Calculated properties

With hybrid DFT (HSE06), we obtain for CsTl4I5 (Cmmm) a calculated band gap of 2.7 eV.
With hybrid DFT (HSE06), we obtain for KSb2Cl7 (Ima2) a calculated band gap of 4.2 eV.